{"compound": "reaction Co(iPr-dad)2* → Co(CH3CH(CH3)NCHCNCH(CH3)CH3)(iPr-dad)* + H* on Si-terminated CoSi2(111) precovered with 0.7 iPr-dad per nm²", "system": "1.49 nm² cell, iPr-dad: 1,4-diisopropyl-1,4-diazabutadiene", "method": "harmonic transition-state theory on optB88-vdW//rev-vdW-DF2", "remark": "the same calculation in rev-vdW-DF2 missed its lab check on clean surfaces' barriers; may be too fast, as any rise to the separated fragments isn't counted", "log₁₀ of the forward rate constant k_f (s⁻¹) at 200 °C": 0.5, "log₁₀ of the forward rate constant k_f (s⁻¹) at 300 °C": 2.3, "log₁₀ of the forward rate constant k_f (s⁻¹) at 400 °C": 3.6}
{"compound": "gaseous Re(O)Me", "system": "name: methyloxorhenium", "method": "binary-encounter-Bethe (BEB) theory on G0W0 levels//ωB97X-D3(BJ)", "remark": "not checked against measurements", "σ_ion (total, electron impact, 8 eV) [Å²]": 0.0286, "σ_ion (total, electron impact, 10 eV) [Å²]": 0.516, "σ_ion (total, electron impact, 12 eV) [Å²]": 1.22, "σ_ion (total, electron impact, 15 eV) [Å²]": 2.51, "σ_ion (total, electron impact, 20 eV) [Å²]": 5.01, "σ_ion (total, electron impact, 30 eV) [Å²]": 8.15}
{"compound": "amorphous In-Zn mixed oxide with a molar In-to-Zn ratio of 5:1", "system": "O atom (bonded to 2 In and 1 Zn at 1.92 to 2.20 Å), non-defective cell, melt-quench realization 3", "method": "LAK on r2SCAN geometries", "remark": "such values missed their lab check; a learned potential made the glass", "C_Q (e²qQ/h) of ¹⁷O [MHz]": 2.59}
{"compound": "bare Ta(110)", "system": "C atom (bonded to 3 H and C; one of 2 alike) of intact adsorbed iPrOH, coverage 0.81 per nm²", "method": "PBEsol ΔSCF on r2SCAN+rVV10 geometries", "remark": "not checked against measurements; at best metastable, as a reacted form is lower", "core-level C 1s binding-energy shift (relative to C bonded to 3 H and C in gaseous iPrOH, a mean over 2 such atoms, after adding the adsorbate-free surface's work function) [eV]": -0.47}